First-principles data

With r2SCAN, we obtain for ordered W₀.₅Mo₀.₅B₂ (P6̄m2) a net magnetic moment of 0.00 μB per atom. With r2SCAN+rVV10, we obtain for Ba1 Bi1 Pt1 (P6̄m2) a formation energy of -0.86 eV per atom. Calculations on Br6 Cu3 Ho1 (R3) with r2SCAN yield an electronic permittivity of 3.93, a lowest optical vibration at Γ of 38 cm⁻¹, a highest vibration at Γ, with the longitudinal shift of 242 cm⁻¹ and a mean frequency of the polar vibrations of 68 cm⁻¹. Calculations on B1 Li4 N5 (C2/m) with r2SCAN (remark: without LO-TO splitting) yield a highest zone-center phonon frequency of 2166 cm⁻¹.